[r2SCAN+SOC] AgCu3Zn4 [P4/mmm], neutral Ag-on-Cu antisite (site 2 of 3), 32-atom cell, from the pure elements (remark: doubtful: it includes the strain energy of another functional's geometry): formation energy = 0.12 eV
[r2SCAN+rVV10] Ti5Ru4Ga [P4/mmm], neutral Ru vacancy (site 1 of 2), 40-atom cell, from the pure elements (remark: doubtful): formation energy = 2.83 eV
[SCAN+rVV10] Pb7S5SeTe [Imm2], neutral Se self-interstitial (Se(i)), 28-atom cell, from the pure elements (remark: doubtful: it includes the strain energy of another functional's geometry): formation energy = 0.86 eV
[DFT (LDA)] In3GaSe4 [P1], neutral Se vacancy (site 2 of 8), 32-atom cell, from the pure elements (remark: doubtful: it includes the strain energy of another functional's geometry): formation energy = 2.30 eV
[MACE-MPA-0 (machine-learned potential)] ordered Zr0.625Ti0.375N [P2/m], neutral interstitial H atom (H(i)), 32-atom cell, from the pure elements: formation energy = 1.08 eV
[DFT-HSE06] Sr3CaAl8 [Cm], neutral Al vacancy (site 1 of 4), 36-atom cell, from the pure elements (remark: doubtful: it includes the strain energy of another functional's geometry): formation energy = 1.33 eV
[optB88-vdW] vanadium molybdenum nitride (V3Mo5N8) [P2/m], neutral vanadium monovacancy (v(V)) (site 1 of 2), 32-atom cell, from the pure elements (remark: doubtful: it includes the strain energy of another functional's geometry): formation energy = 1.89 eV
[DFT-r2SCAN] intermetallic Y4RuNi3 [P4/mmm], neutral Ru-on-Ni antisite (Ru(Ni)) (site 1 of 2), 32-atom cell, from the pure elements: formation energy = -0.08 eV